Computed values

compound	symmetry	functional	remark	result
Ga1 Sc1 Si1	C2/m	DFT (r2SCAN)	-	shear modulus 59.0 GPa; Young's modulus E 147 GPa; Poisson coefficient 0.25; density 4.67 g/cm³; bulk modulus of elasticity 96.0 GPa; universal elastic anisotropy index 0.63
Li2 O3 Ta1	C2/m	DFT (r2SCAN)	-	m*$_{DOS}$ (electrons) 3.1 m₀; conduction band effective density of states N$_{c}$ at room temperature 1.4e+20 cm⁻³; CB1–CB2 separation 0.76 eV; effective mass (holes) 1.9 m₀; hole DOS mass m$_{dh}$ 2.3 m₀; effective density of states for holes at room temperature 9e+19 cm⁻³
K3NaTe4	Immm	DFT (r2SCAN)	-	non-SOC r2SCAN band gap 0.18 eV
KRu4O8	I4/m	DFT (r2SCAN)	With all its spins parallel, the crystal lies 65 meV per spin above this order in r2SCAN, which is far less than in the model. So its spins don't follow the model, and none of these values can be relied on	site-averaged Ru spin moment (incl. induced contributions) 1.29 Bohr magnetons
Ba3 Bi2 Fe1 O9	P$\bar{3}$m1	hybrid DFT (HSE06)	-	computed energy gap 0.00 eV
O1 Pa1 S1	P4/nmm	hybrid DFT (HSE06)	-	computed energy gap 0.96 eV
Ac1 Au1 Zn1	P6$_{3}$/mmc	DFT (r2SCAN)	-	reflectivity (450 nm) 53 %; reflectivity (550 nm) 71 %; reflectivity (633 nm) 76 %; reflectivity (650 nm) 76 %
Ca4RhAu3	R-3m	DFT (r2SCAN)	-	unscreened Drude plasma energy 5.61 eV; smallest principal Drude plasma energy ħω_p 5.49 eV; lowest bulk plasmon energy 10.83 eV; −Re(ε)/Im(ε) at a wavelength of 633 nm 1.1; solar absorptance of an opaque sample 32 %; daylight transmittance of a 10 nm film 40 %